Within PBEsol, MgInBi in F-43m is found to have a softest optical mode frequency at q = 0 (negative if unstable) of 64.35 1/cm.
Within rVV10, TiMo3S6Te2 in P3m1, trigonal is found to have a theoretical density of 5.281 g/cm3, a ⟨dNN⟩ of 2.502 Å, a unit-cell edge length a of 3.348 Å, a lattice parameter c of 25.37 Å and an average distance from the Ti site to its 6 nearest neighbors of 2.456 Å.
Within MS1, In4PAsSb2 in Pmm2, orthorhombic is found to have a computed band gap Eg of 0.00 eV.
Within LDA, zincblende GaAs is found to have a computed band gap Eg of 0.23 eV. Experimentally, it has a band gap of 1.42 eV (sphalerite, 298 K).
Within HSE06+D3(BJ), 3R-MoSe2 in R3m (+1.5% uniaxial strain along [11-20]) is found to have a computed minimum direct energy gap of 1.836 eV. In experiments on unstrained MoSe2 (P63/mmc), the smallest direct gap is 1.55 eV (single crystal, 300 K, A exciton transition energy, exciton binding not added, piezoreflectance).
Within PET-OMat-S (machine-learned potential), MgTaPt2 in P4/mmm is found to have a shear modulus (VRH average) of 80.21 GPa, a polycrystalline Young's modulus (Hill) of 204.9 GPa, a single-crystal elastic constant C11 of 272.3 GPa, a single-crystal elastic constant C12 of 80.91 GPa, a single-crystal elastic constant C13 of 113.5 GPa and a single-crystal elastic constant C33 of 220.7 GPa.
Within optB86b-vdW+SOC, NiPd5Ag2 in P2/m, monoclinic is found to have an electronic density of states near the Fermi level (within about 0.2 eV) of 1.299 states/eV per atom, a maximum spin magnetic moment on a single atom of 0.905 μB and a maximum on-site orbital magnetic moment (absolute value) of 0.120 μB.
Ba2LaTaO6 in R-3 was studied in r2SCAN (remark: without LO-TO splitting), where its maximum zone-center phonon frequency (no LO-TO splitting) equals 785 1/cm.
Within PBEsol, Y2Pt2Ag in Immm, orthorhombic (constrained to the Y2Pt2Cu lattice) is found to have an electron-phonon mass enhancement parameter λ of 0.275 and a mean free path le of conduction electrons at 300 K of 7.786 nm.
Within r2SCAN, GdIr2Si2 in I4/mmm, tetragonal (biaxially strained by +2% in the (001) plane) is found to have an electronic density of states near the Fermi level (within about 0.4 eV) of 0.315 states/eV per atom, a highest Gamma-point phonon wavenumber of the calculated cell of 475.5 1/cm, a maximum spin magnetic moment on a single atom of 7.151 μB, an energy relative to the unstrained structure of 16.19 meV atom⁻¹ and an average in-plane stress (tensile positive) of 7.519 GPa.
Ta2AlCo5 in C222, orthorhombic ([100] axis strained by +2.4%, remaining dimensions unchanged) was studied in r2SCAN, where its ⟨dNN⟩ equals 2.542 Å, its min. Al–1NN distance equals 2.553 Å and its longest Al–X distance (X = first-shell neighbor) equals 2.768 Å.
BaSrPdAg in Amm2 was studied in LDA+SOC, where its computed band gap Eg equals 0.00 eV.